Compound	Space group	Case	Method	Result
AlRb6Sb3	P21/m	Va_Sb (q = 0) (8-fold site), 40-atom supercell, referenced to the pure elements	r2SCAN	ΔEf 2.85 eV
FeNaO6I	P312	(11-20) face, 7.5 Å thick	r2SCAN	magnetic moment 0.37 μB/atom